DFT results

Q: What does r2SCAN give for a Cr substitutional on Zn (Cr_Zn) in zincite (ZnO) (1 in 24)?
A: The lattice constant a is 3.248 Å, the lattice constant c is 5.196 Å and the change in volume per atom is 0.491 %.

Q: What does PBEsol give for the (101) surface of MnFe2Co3 in P4/mmm (10.7 Å film)?
A: The density of states within about 0.2 eV of the Fermi level is 0.653 states/eV per atom and the largest spin moment on one atom is 3.470 μB.

Q: What does HSE06 give for a neutral vacant Si site (Va_Si) in Cu2MnSiS4 in I-42m (32-atom cell, from the pure elements) (remark: doubtful: it includes the strain energy of another functional's geometry)?
A: The defect formation energy is 6.0 eV.

Task: estimate the PBEsol result for an Ag substitutional on Zn (Ag_Zn) (site 2 of 2) in alpha-Zn3V2O8 (1 in 6).
Answer: net spin moment of the cell 1 μB and largest spin moment on one atom 0.426 μB